An O atom (bonded to 1 In, 1 Ga and 2 Zn; to 1 Ga and 2 Zn without the defect; 3.61 Å from the defect) at interstitial H (charge -1; as a hydroxyl; nearest metals Ga at 2.3 Å, Ga at 2.5 Å, Zn at 2.8 Å, In at 2.9 Å and In at 3.0 Å) in am-InGaZnO4 was studied in r²SCAN (remark: such values missed their lab check; a learned potential made the glass; it may ionize in a larger cell; metals trap two of the electrons, and in HSE06 such forms are almost never as stable as charge +1; includes a lasting rearrangement of the glass; the sign means little, as η is near 1), where its nuclear quadrupole coupling constant C_Q of ¹⁷O equals 1.95 MHz and its η (EFG) equals 0.92.